Simulation summary

formula & space group & case & functional & remark & result \\
\hline
Si2GeSn & P-4m2 & +1.5% biaxial strain in the (001) plane & PBE & - & energy relative to the unstrained cell 3.774 meV/atom; mean in-plane stress, positive in tension 1.642 GPa \\
SnSi3Ge4 & Amm2 & -2% biaxial strain in the (010) plane & PBE & - & energy relative to the unstrained cell 8.475 meV/atom; mean in-plane stress, positive in tension -2.948 GPa \\
K2ClBr & R-3m & +0.5% biaxial strain in the (0001) plane & r2SCAN & - & energy relative to the unstrained cell 0.069 meV/atom; mean in-plane stress, positive in tension 0.120 GPa \\
VO2(B) & C2/m & +2.25% shear strain between [010] and [100] & MACE-MPA-0 (machine-learned potential) & - & energy relative to the unstrained cell 0.702 meV/atom; shear stress 0.834 GPa \\
ordered Hf$_{0.5}$Zr$_{0.5}$Si$_{0.75}$Ge$_{0.25}$ & Pm, monoclinic & ε$_{biax}$ = -2.4% in the (001) plane & PET-MAD-S 1.6 (machine-learned potential) & - & energy relative to the unstrained cell 15.21 meV/atom; mean in-plane stress, positive in tension -6.080 GPa \\
bcc W & - & ε$_{biax}$ = -1% in the (001) plane & GFN1-xTB (tight binding) & - & energy relative to the unstrained cell 4.704 meV/atom; mean in-plane stress, positive in tension -4.318 GPa \\
ordered CdSe$_{0.5}$Te$_{0.5}$ & R3m, rhombohedral & ε$_{biax}$ = +3% in the (0001) plane & SevenNet-l3i5 (machine-learned potential) & - & energy relative to the unstrained cell 12.29 meV/atom; mean in-plane stress, positive in tension 1.931 GPa \\
Al$_{10}$TiW & P312, trigonal & uniaxially strained by -1% along [0001] & PET-OMAD-S (machine-learned potential) & - & energy relative to the unstrained cell 0.988 meV/atom; uniaxial stress, positive in tension -2.056 GPa \\
luzonite-type In$_{0.75}$Ga$_{0.25}$As & P-43m, cubic & +3% biaxial strain in (001), no Poisson relaxation & PBE+D3 & - & energy relative to the unstrained cell 16.99 meV/atom; mean in-plane stress, positive in tension 3.150 GPa \\
Ag3AsS3 & R3c & +3% uniaxial strain along [0001] & SevenNet-l3i5 (machine-learned potential) & doubtful: it relaxed to a cell whose proportions differ from the given one's by over 8% & energy relative to the unstrained cell 0.337 meV/atom; uniaxial stress, positive in tension 0.170 GPa \\
cubic GaAs & - & ε$_{biax}$ = +2% in the (001) plane & LDA & - & energy relative to the unstrained cell 6.409 meV/atom; mean in-plane stress, positive in tension 2.260 GPa \\
NbTa$_2$N$_3$ & P-6, hexagonal & ε$_{biax}$ = +1% in the (10-10) plane & PBE & - & energy relative to the unstrained cell 4.272 meV/atom; mean in-plane stress, positive in tension 5.850 GPa \\
Zn$_2$MgO$_3$ & P3m1, trigonal & ε$_{biax}$ = -1.5% in the (0001) plane & PET-OMAD-S (machine-learned potential) & - & energy relative to the unstrained cell 3.720 meV/atom; mean in-plane stress, positive in tension -3.321 GPa \\
TaNbAsP & Cm & +2.4% uniaxial strain along [010], other dimensions held & r2SCAN & - & energy relative to the unstrained cell 8.707 meV/atom; uniaxial stress, positive in tension 7.088 GPa \\
ordered In$_{0.6}$Ga$_{0.4}$P$_{0.6}$As$_{0.4}$ & Imm2, orthorhombic & ε$_{biax}$ = +1.5% in the (010) plane & SevenNet-0 (machine-learned potential) & - & energy relative to the unstrained cell 3.509 meV/atom; mean in-plane stress, positive in tension 1.477 GPa \\
Ta$_2$O$_5$ & Pmmn, orthorhombic & uniaxially strained by -0.75% along [010] & PET-OMAD-S (machine-learned potential) & doubtful & energy relative to the unstrained cell 0.634 meV/atom; uniaxial stress, positive in tension -1.927 GPa \\
ZnSiN$_2$ & R3m, rhombohedral & ε$_{biax}$ = -1.5% in the (10-10) plane & PET-OMAD-S (machine-learned potential) & - & energy relative to the unstrained cell 5.120 meV/atom; mean in-plane stress, positive in tension -5.239 GPa \\
Ag$_2$SrSi$_2$ & I4/mmm, tetragonal & ε$_{biax}$ = +3% in the (001) plane & PBE+D3 & doubtful & energy relative to the unstrained cell 11.33 meV/atom \\
Se & P3$_1$21, trigonal & uniaxially strained by +0.5% along [0001] & MACE-MPA-0+D3(BJ) (machine-learned potential) & doubtful: it relaxed to a cell whose proportions differ from the given one's by over 8% & energy relative to the unstrained cell 0.068 meV/atom; uniaxial stress, positive in tension 0.149 GPa \\
FeB$_2$ & Pnma, orthorhombic & ε$_{biax}$ = -2% in the (010) plane & r2SCAN & - & energy relative to the unstrained cell 13.47 meV/atom; mean in-plane stress, positive in tension -15.57 GPa \\
LiCuB2C2 & Imm2 & -0.8% uniaxial strain along [001] & PBEsol & - & energy relative to the unstrained cell 0.838 meV/atom; uniaxial stress, positive in tension -3.964 GPa \\
fluorite-type Al2Cu & Fm-3m & +1.5% biaxial strain in the (001) plane & EAM (force field) & - & energy relative to the unstrained cell 7.017 meV/atom; mean in-plane stress, positive in tension 4.984 GPa \\
NiCu$_3$ & I4/mmm, tetragonal & uniaxially strained by +2% along [100] & MEAM (force field) & - & energy relative to the unstrained cell 1.328 meV/atom; uniaxial stress, positive in tension 1.883 GPa \\
L11 CuNi & - & uniaxially strained by -0.8% along [1-100] & PET-MAD-S 1.6 (machine-learned potential) & - & energy relative to the unstrained cell 0.473 meV/atom; uniaxial stress, positive in tension -1.776 GPa \\